compound & space group & lab value & functional & result \\
\hline
rhombohedral Ca3SnI8 & R-3m, rhombohedral & - & r2SCAN+rVV10 & energy above hull 2 meV/atom; cohesive energy 3.33 eV/atom; density 4.27 g/cm³; formation energy with spin-orbit coupling -1.497 eV/atom \\
monoclinic KHg2Br5 & P2_1/m, monoclinic & - & r2SCAN+rVV10 & mean Bader basin volume (K) 24.6 Å³; mean Bader basin volume (Hg) 25.0 Å³; mean Bader basin volume (Br) 37.2 Å³ \\
cubic ZnAlCr4S8 & F-43m, cubic & - & r2SCAN & field gradient Vzz (Zn) 0.00 ×10²¹ V/m²; field gradient Vzz (Al) 0.00 ×10²¹ V/m²; field gradient Vzz (Cr) -0.61 ×10²¹ V/m²; field gradient's asymmetry (Cr) 0.00; quadrupole coupling size (Cr) 2.21 MHz; highest NQR line (Cr) 1.11 MHz \\
tetragonal AmOCl (americium(III) oxychloride) & P4/nmm, tetragonal & density 8.95 g/cm³ (X-ray diffraction) & r2SCAN & shear modulus 37.8 GPa; Young's modulus 97.4 GPa; Poisson ratio 0.29; density 8.93 g/cm³; hydrostatic bulk modulus 74.2 GPa; universal anisotropy index 0.65 \\
Ti6Ni16Si7 & Fm-3m & - & r2SCAN & shear modulus 116 GPa; Young's modulus 295 GPa; Poisson ratio 0.27; density 6.94 g/cm³; hydrostatic bulk modulus 215 GPa; universal anisotropy index 0.01 \\
monoclinic CaSn5Se6 & C2/m, monoclinic & - & r2SCAN+rVV10 shifted to the HSE06 gap & refractive index at 589 nm (at 6° from c) 4.77; refractive index at 589 nm (along b) 4.89; refractive index at 589 nm (nearly perpendicular to the bc plane) 5.02 \\
cubic IrZn6 & Fm-3m, cubic & - & r2SCAN & states at Fermi level with spin-orbit coupling 0.30 per eV per atom; cohesive energy with spin-orbit coupling 2.33 eV/atom \\
trigonal Pd2CuAl3 & P-3m1, trigonal & - & r2SCAN & states at the Fermi level per eV per atom of its element (Pd 4d) 0.13; states at the Fermi level per eV per atom of its element (Cu 3d) 0.050; states at the Fermi level per eV per atom of its element (Al 3p) 0.22 \\
YMn3Al4O12 & Im-3 & - & r2SCAN+U & formation energy -2.98 eV/atom \\
tetragonal Sr2Au4InGa3 & P-4m2, tetragonal & - & r2SCAN & shear modulus 24.5 GPa; Young's modulus 66.3 GPa; Poisson ratio 0.35; density 9.63 g/cm³; hydrostatic bulk modulus 74.1 GPa; universal anisotropy index 0.34 \\
cubic TiTaWRh & F-43m, cubic & - & r2SCAN & nearest neighbours (Ta–W) 2.73 Å; nearest neighbours (Ti–Rh) 2.73 Å; nearest neighbours (Ti–W) 2.73 Å \\
monoclinic Mg2ScUN4 & P2/m, monoclinic & - & r2SCAN & electron density of states mass 11 m_e; effective density of conduction states at 300 K 8.6e+20 per cm³; distance to the next conduction band of its spin 0.00 eV; hole mass 17 m_e; hole density of states mass 17 m_e; effective density of valence states at 300 K 1.7e+21 per cm³ \\
monoclinic Cs3Au2Br11 & P2_1/c, monoclinic & - & r2SCAN + spin-orbit coupling & valence spin splitting 0.00 meV; valence spin splitting coefficient α 0.00 eV Å; conduction spin splitting 0.00 meV; conduction spin splitting coefficient α 0.00 eV Å \\
tetragonal Zr2TiAuO & P4/mmm, tetragonal & - & r2SCAN & permittivity at 633 nm (ε1) -2.0; permittivity at 633 nm (ε2) 21 \\
tetragonal YAgTe2O8 & I-4, tetragonal & - & r2SCAN & shear modulus 32.8 GPa; Young's modulus 88.6 GPa; Poisson ratio 0.35; density 6.09 g/cm³; hydrostatic bulk modulus 97.7 GPa; universal anisotropy index 0.73 \\
tetragonal MgPt2Ga & I4/mmm, tetragonal & - & r2SCAN & field gradient Vzz (Mg) -0.90 ×10²¹ V/m²; field gradient's asymmetry (Mg) 0.00; quadrupole coupling size (Mg) 4.35 MHz; highest NQR line (Mg) 1.31 MHz; field gradient Vzz (Ga) -1.39 ×10²¹ V/m²; field gradient's asymmetry (Ga) 0.00 \\
tetragonal LaSc2Mg3 & P4/mmm, tetragonal & - & r2SCAN & largest spin moment within a sphere 0.22 μB \\
monoclinic K2NaTlBr4 & P2/m, monoclinic & - & r2SCAN+rVV10 & electron density of states mass 0.72 m_e; effective density of conduction states at 300 K 1.5e+19 per cm³; distance to the next conduction band 0.95 eV; hole mass 1.8 m_e; hole density of states mass 2.0 m_e; effective density of valence states at 300 K 6.9e+19 per cm³ \\
Zn2NpO2(PO4)2 & C2/m & - & r2SCAN+U & other spins edge below the valence band top 0.02 eV; other spins edge above the conduction band bottom 0.33 eV \\
monoclinic K3YPu2Te6 & C2/m, monoclinic & - & r2SCAN+rVV10 & magnetic moment 0.00 μB/atom \\
orthorhombic BaAg2SiSe2S2 & Fmm2, orthorhombic & - & r2SCAN+rVV10 & electron mass (along b) 0.19 m_e; electron mass (along a) 0.20 m_e; electron mass (along c) 0.31 m_e \\
tetragonal Ti2In & I4/mmm, tetragonal & - & r2SCAN & interband ε2 (0.5 eV) 22; interband ε2 (0.75 eV) 23; interband ε2 (1 eV) 28; interband ε2 (1.25 eV) 26; interband ε2 (1.5 eV) 27; interband ε2 (2 eV) 21 \\
tetragonal Pt4Cu3Ga & P4/mmm, tetragonal & - & r2SCAN & electrons per atom (filled shells, Pt 5d) 9.1; band centre from the Fermi level (filled shells, Pt 5d) -3.38 eV; electrons per atom (filled shells, Cu 3d) 9.7; band centre from the Fermi level (filled shells, Cu 3d) -2.43 eV; electrons per atom (filled shells, Ga 4s) 1.2; band centre from the Fermi level (filled shells, Ga 4s) -7.84 eV \\
monoclinic CoV(PO4)2 & P2_1/m, monoclinic & - & r2SCAN+U & volume 11.4 Å³/atom \\